Simulation summary

PBEsol predicts that AlIrTaTc in No. 131 has an electronic density of states near the Fermi level (within about 0.2 eV) of 0.139 states/eV per atom.

r2SCAN+D4+SOC gives Al2La4O in No. 139 ([110], [001] shear strain component = +3.6%) an electronic density of states near the Fermi level (within about 0.2 eV) of 0.703 states/eV per atom.

HSE06 predicts that InNi4U in No. 216 ([110] axis strained uniaxially by +1.5%) has an electronic density of states near the Fermi level (within about 0.2 eV) of 0.487 states/eV per atom, a spin polarisation of the electronic states near the Fermi level of -10.73 % and a max. atomic spin moment ms of 1.655 μ_B.

PBEsol predicts that Al5Cu2Ru in No. 187 has an electronic density of states near the Fermi level (within about 0.2 eV) of 0.604 states/eV per atom.

LDA predicts that GaMnNbRu in No. 216 ((001) in-plane biaxial strain of -4.5%, no out-of-plane cell relaxation) has an electronic density of states near the Fermi level (within about 0.2 eV) of 1.023 states/eV per atom, an average Fermi velocity of 2.562 10⁵ m/s, a spin polarisation of the electronic states near the Fermi level of -18.04 %, a max. atomic spin moment ms of 0.270 μ_B, a magnetocrystalline anisotropy energy (MAE, easy axis positive) of -0.002 meV atom⁻¹ and a MCA energy density (+ easy axis, − easy plane) of -0.022 MJ/m³.

PBEsol predicts that Rh3Ta2Y2 in No. 166 has an electronic density of states near the Fermi level (within about 0.2 eV) of 0.833 states/eV per atom.

HSE12s gives Al4CdIn2La in No. 123 ([110] axis strained uniaxially by -1.5%) an electronic density of states near the Fermi level (within about 0.2 eV) of 0.304 states/eV per atom.

PBEsol gives InO4Sn in No. 119 an electronic density of states near the Fermi level (within about 0.2 eV) of 1.175 states/eV per atom.

optB88-vdW predicts that BMn2 in No. 140 (2 GPa) has an electronic density of states near the Fermi level (within about 0.2 eV) of 0.817 states/eV per atom.

HISS predicts that SbSc4Te4 in No. 12 ([001] axis strained uniaxially by +1%) has an electronic density of states near the Fermi level (within about 0.2 eV) of 0.249 states/eV per atom, an E_strained − E_unstrained of 0.563 meV atom⁻¹ and a uniaxial stress (tension positive) of 0.638 GPa.

r2SCAN+SOC gives GaHf6InN in No. 156 an electronic density of states near the Fermi level (within about 0.2 eV) of 0.829 states/eV per atom.

PBEsol gives C15 Al2U ([001] axis strained uniaxially by +1.6%) an electronic density of states near the Fermi level (within about 0.2 eV) of 1.782 states/eV per atom, a spin polarisation of the electronic states near the Fermi level of 37.49 %, a max. atomic spin moment ms of 1.991 μ_B, an E_strained − E_unstrained of 2.911 meV atom⁻¹ and a uniaxial stress (tension positive) of 3.028 GPa.

PBEsol+SOC predicts that MgNbRh2 in No. 225 (lattice fixed to that of MgNbFe2) has an electronic density of states near the Fermi level (within about 0.2 eV) of 0.814 states/eV per atom.

r2SCAN gives Ta2W3 in No. 166 ([0001] axis strained by -4.5%, remaining dimensions unchanged) an electronic density of states near the Fermi level (within about 0.2 eV) of 0.489 states/eV per atom, an E_strained − E_unstrained of 48.98 meV atom⁻¹ and a uniaxial stress (tension positive) of -22.85 GPa.

r2SCAN predicts that Mo3Nb4W2 in No. 164 ((0001)-plane biaxial strain: +1%) has an electronic density of states near the Fermi level (within about 0.2 eV) of 0.565 states/eV per atom, an E_strained − E_unstrained of 3.207 meV atom⁻¹ and a mean in-plane stress (negative in compression) of 2.934 GPa.

rSCAN gives Si2Zr in No. 63 (20 GPa) an electronic density of states near the Fermi level (within about 0.2 eV) of 0.166 states/eV per atom.